* triclinic Zr₃CN₂ [No. 2], Nᵢ (q = 0) defect, 24-site supercell, all Δμ = 0 relative to the elemental phases: PBE E_form 2.5 eV
* cubic RbF (rubidium fluoride) [No. 225], (0 0 1) face, slab thickness = 8.2 Å: HSE06@PBE valence band maximum below the vacuum level 7.5 eV
* WTe₂ (tungsten telluride), Sc_W defect in a sheet, site fraction 1/12: PBE work function φ 4.7 eV
* Sr2HfTiO6 [P4mm]: SevenNet-l3i5 (machine-learned potential) bulk modulus B_0 139 GPa
* trigonal Mg₂Zn₂S₃Se [No. 156], Sb_S defect (next to 1 Mg and 3 Zn), 16.7% Sb-doped, at a (0001) biaxial strain of +1.6% (ordered structure's axes): r²SCAN (remark: doubtful) net magnetic moment of the simulation cell (spin only) 0.306 μ_B, maximum atom-resolved spin moment 0.127 μ_B
* brookite TiO₂, (0 1 0) face, slab thickness = 4.6 Å: WC (remark: doubtful: it includes the strain energy of another functional's geometry) E_surf 0.9 J/m2; vs experiment: TiO2 (brookite, Pbca): mean surface energy 1 J/m² (calorimetry)
* cubic Zn₄SeS₃ [No. 215], Ga_Zn defect, site fraction 1/16: PBEsol energy of substitution 1.5 eV
* W2S3Se [P3m1], P substituting for S (site 2 of 3), 1 in 12: LDA calculated widest DOS gap near the Fermi level E_F 0.460 eV, calculated highest occupied to lowest unoccupied eigenvalue gap 0.000 eV
* monoclinic Al₅PSb₃As [No. 8]: PBEsol mean interatomic distance between arsenic and its 4 nearest neighbouring atoms 2.486 Å, mean interatomic distance between antimony and its 4 nearest neighbouring atoms 2.649 Å
* B1 PbTe, (0 0 1) face, slab thickness = 9.7 Å: PBEsol E_surf 0.3 J/m2
* hexagonal CaMg₂ intermetallic [No. 194], (101̄0) face, slab thickness = 5.4 Å: r²SCAN work function φ 3.0 eV
* monoclinic Sc₃Al₂InN₆ (scandium aluminum indium nitride) [No. 8]: r²SCAN mass density 5.025 g cm⁻³, mean nearest-neighbor separation 2.118 Å, lattice constant a 9.799 Å, lattice constant b 4.472 Å, unit cell dimension c 6.161 Å, conventional unit cell angle β 108.3 °
* K2SeS2 [Cmc21]: PBEsol (remark: doubtful) total (electronic + ionic) dielectric constant 9
* hexagonal ZrN (zirconium nitride) [No. 194]: PBEsol electronic density of states near the Fermi level (within about 0.2 eV) 0.263 states/eV per atom
* orthorhombic Si₂P₂S [No. 36]: SevenNet-0 (machine-learned potential) lowest ω_opt(Γ) (< 0 if imaginary) 85.92 cm-1
* trigonal FeCoSi (iron cobalt silicide) [No. 164], Ga_Fe defect (site 2 of 2), 25% Ga-doped, at a (0001) biaxial strain of -1.2% (ordered structure's axes): PBEsol electronic density of states near the Fermi level (within about 0.4 eV) 0.675 states/eV per atom, electron spin polarization in an energy window around E_F 2.77 %, net magnetic moment of the simulation cell (spin only) 6.909 μ_B, maximum atom-resolved spin moment 2.688 μ_B
* rhombohedral PbSiCTe [No. 160]: r2SCAN+rVV10 cell volume per atom 27 Å³/atom
* orthorhombic In₂AlP₂Sb [No. 44], V_Al (q = 0) defect, supercell size: 30 atoms: PBEsol mean outward relaxation of the nearest neighbours around the defect -0.318 Å, maximum change in position of a host atom 0.610 Å
* tetragonal MnFeCo₂ intermetallic [No. 99]: r²SCAN magnetic moment 2.3 μB/atom
* rhombohedral SbAs [No. 160], (112̄0) face, slab thickness = 6.1 Å: PBEsol calculated direct band gap 0.278 eV
* cubic Mg₃Sb₂P₄ [No. 215]: PET-MAD-S 1.6 (machine-learned potential) ΔE_f -0.2 eV atom⁻¹
* CuInSSe [P3m1], (11-20) surface, 4.0 Å film: PBEsol conduction band minimum below the vacuum level 4.0 eV
* orthorhombic In₃Al₂As₂Sb₃ [No. 44], (1 0 0) face, slab thickness = 8.9 Å: rev-vdW-DF2 valence band maximum below the vacuum level 4.7 eV
* BiI3 [P-31m], sheet, 1 layer: PBE+D3(BJ) ΔE_f -0.7 eV atom⁻¹